Simulation summary

Si-rich antiphase boundary on (0 0 1) with displacement vector 1/3[0 0 -1] in C11b MoSi2; DFT (PBEsol) (remark: not checked against measurements); E_APB with the Si chemical potential fixed at its elemental value: 2.033 J m-2
Al-rich antiphase boundary on (1 1 1) with displacement vector 1/2[1 0 0] in fluorite PtAl2; DFT (PBEsol) (remark: not checked against measurements); E_APB with the Al chemical potential fixed at its elemental value: 0.625 J m-2
antiphase boundary on (0 0 1) with displacement vector 1/2[1 -1 0] in L12 Al3Sc; r2SCAN meta-GGA (remark: not checked against measurements); excess energy per unit area of the APB: 0.372 J m-2
Si-rich antiphase boundary on (0 0 1) with displacement vector 1/3[0 0 -1] in C11b WSi2; r2SCAN meta-GGA (remark: not checked against measurements); E_APB with the Si chemical potential fixed at its elemental value: 2.704 J m-2
Si-rich antiphase boundary on (1 1 1) with displacement vector 1/2[1 0 0] in fluorite NiSi2; RPBE (remark: not checked against measurements); E_APB with the Si chemical potential fixed at its elemental value: 0.815 J m-2